DFT results

chromium thiochloride (CrSCl) (Pmmn, no. 59), two-dimensional structure, 2 layers thick by HSE12 -> ionization energy 7.67 eV
MgCaF4 (C2/c, no. 15), (1 1 0)-oriented surface, 9.6 Å thick by HSE06 hybrid DFT -> ionization energy 8.79 eV
HgK2Cl4 (C2/m, no. 12), (0 1 0)-oriented surface, 4.2 Å thick by DFT (PBEsol) -> ionization energy 6.99 eV
AlBN2 (Pc, no. 7), (0 1 0)-oriented surface, 5.6 Å thick by DFT (PBEsol) -> ionization energy 5.07 eV
rubidium calcium trichloride (RbCaCl3) (P4/mbm, no. 127), (1 0 1)-oriented surface, 4.4 Å thick by DFT (PBEsol) -> ionization energy 6.90 eV
LuPO4 (I41/a), (001) surface, 8.2 Å film by HISS -> ionization energy 9.21 eV
Ga2In3As2Sb3 (R3m, no. 160), (11-20)-oriented surface, 6.6 Å thick by SOGGA -> ionization energy 4.70 eV
Zn2Ge3O8, thin film exposing the (100) face, approximately 10 Å thick, indexed in the unit cell of the ordered structure by HSE06 hybrid DFT -> ionization energy 7.76 eV